DFT results

r2SCAN run on orthorhombic Fe2Pt3 (space group Fdd2, #43) finished: volume = 14.5 Å³/atom
r2SCAN+rVV10 run on CdIn2F4 (space group I4/mmm) finished: volume = 18.3 Å³/atom
r2SCAN run on hexagonal YHSe (space group P-6m2, #187) finished: computed band gap = 2.07 eV
r2SCAN+rVV10 run on orthorhombic Ba3PbTe4 (space group Pmmm, #47), (010) surface plane finished: surface energy = 0.35 J/m2
r2SCAN+rVV10 run on Mg2CdTeSe2 (space group Cmc21) finished: volume = 28.8 Å³/atom
HSE06 run on monoclinic Ca8Al8O19 (space group Cm, #8) finished: energy of formation = -3.03 eV/atom
a learned potential, on slabs that it relaxed and DFT didn't run on orthorhombic In4SnTe7 (space group Pmn21, #31) finished: mean surface energy of the equilibrium shape, from slabs that a learned potential relaxed and DFT didn't = 0.40 J/m², share of the equilibrium shape on its main form of face, from slabs that a learned potential relaxed and DFT didn't = 19 %, flatness of the equilibrium shape, from slabs that a learned potential relaxed and DFT didn't = 1.05, elongation of the equilibrium shape, from slabs that a learned potential relaxed and DFT didn't = 1.32, sphericity of the equilibrium shape, from slabs that a learned potential relaxed and DFT didn't = 0.94
r2SCAN+rVV10 run on orthorhombic LiInTeSe (space group I212121, #24) (remark: no self-trapped carrier was found) finished: hole self-trapping energy = 0.00 eV
r2SCAN+rVV10 run on cubic ScZr3 (space group Pm-3m, #221) finished: shear modulus = 35 GPa, Young's modulus = 92 GPa
r2SCAN, against HSE06's band edges run on monoclinic Ir3Si5 (space group P21/c, #14), Cl_i finished: defect's donor level, below the conduction-band bottom = 0.44 eV, defect's acceptor level, above the valence-band top = 1.06 eV, defect's deepest level, from the nearer band edge = 0.44 eV
r2SCAN+rVV10 run on monoclinic Cu2SnTe3 (space group Cc, #9), (001) surface plane finished: surface energy = 0.41 J/m2
r2SCAN run on monoclinic Ba2Ti3O8 (space group C2/m, #12), (31-1) surface plane finished: ionization energy = 5.99 eV
r2SCAN run on orthorhombic ZrMnSi2 (space group Immm, #71) finished: bulk modulus = 134 GPa
r2SCAN run on hexagonal Fe7Co (space group P-6m2, #187) finished: volume = 12.0 Å³/atom
r2SCAN run on Sr8Ca18MgO27 (space group R-3m) finished: density = 3.95 g/cm³, energy above competing phases = 44 meV/atom, cohesive energy = 5.51 eV/atom
HSE06 run on orthorhombic Ba2CdP2 (space group Cmc21, #36) finished: computed band gap = 1.36 eV
a search for hops corrected in HSE06 (with a learned potential, which alone relaxed some or all structures) run on monoclinic ZrNbO4 (space group C2/m, #12) (remark: here with no correction for the supercell's size) finished: migration barrier for O by vacancies in all three directions, by HSE06 = 2.03 eV
the study of a defect (r2SCAN+rVV10, against HSE06's band edges) run on Mg2TeSe (space group R3m), interstitial Na finished: defect's formation energy in mid-gap, under the growth that favours it = 0.18 eV, interstitial's formation energy in mid-gap, from its element = -0.51 eV
r2SCAN run on monoclinic Y6C2N (space group C2/m, #12) finished: largest atomic moment = 0.04 μB, magnetisation = 0.06 T, size of the spin polarisation at Fermi level = 3 %
HSE06 run on monoclinic KAsS2 (space group Cc, #9) finished: computed least direct gap = 2.82 eV, computed band gap with spin-orbit coupling = 2.76 eV
r2SCAN run on Ti6O2N (space group P-31m), (2-1-11) surface finished: surface energy = 1.90 J/m2
r2SCAN run on Gd7YNb8O32 (space group C2) (remark: the magnetic order is undecided) finished: net moment = 0.15 μB/atom
r2SCAN run on monoclinic Zr4CN (space group C2/m, #12) finished: mean surface energy of the equilibrium shape = 1.71 J/m², flatness of the equilibrium shape = 1.131, elongation of the equilibrium shape = 1.04, sphericity of the equilibrium shape = 0.89, formation energy of a 5 nm particle = -0.780 eV per atom
G0W0@HSE06 run on Hg3ZnS4 (space group I-42m), start: HSE06 finished: least direct gap by G0W0 from HSE06 = 1.30 eV, excess of the least direct gap over the band gap by G0W0 from HSE06 = 0.00 eV
RPBE run on RhSn3 (space group Cmce), (100) surface finished: adsorption energy of H by RPBE = 0.31 eV
RPBE run on hexagonal NbGe2 (space group P6222, #180), (0001) surface plane (remark: on (0001), next to Ge and Nb, at a higher saddle than the lowest, with the bond at 1.94 Å) finished: transition-state energy for splitting N2 in RPBE = 2.046 eV
r2SCAN+rVV10, against HSE06's band edges run on monoclinic Ag2Ga2Te3S (space group C2, #5), Ge_S finished: defect's acceptor level, above the valence-band top = 0.84 eV, defect's deepest level, from the nearer band edge = 0.60 eV
r2SCAN run on MnRhBi3 (space group Cmmm) finished: net moment = 0.00 μB/atom
PBEsol run on AcMgGa2 (space group Pnma) finished: density = 6.62 g/cm³, energy above competing phases = 23 meV/atom, states at Fermi level = 0.51 per eV per atom
r2SCAN run on orthorhombic CaRh3Si2 (space group Imma, #74) finished: density = 7.06 g/cm³, energy above competing phases = -19 meV/atom, cohesive energy = 5.62 eV/atom, states at Fermi level = 0.34 per eV per atom
r2SCAN+rVV10 run on cubic Pu3Sb4 (space group I-43d, #220) finished: largest atomic moment = 4.95 μB, magnetisation = 0.00 T, size of the spin polarisation at Fermi level = 0.00 %, lead of parallel spins over the best other order = -69 meV per magnetic atom
r2SCAN run on cubic Tb2PtZn (space group Fm-3m, #225), (111) surface plane finished: surface energy = 1.20 J/m2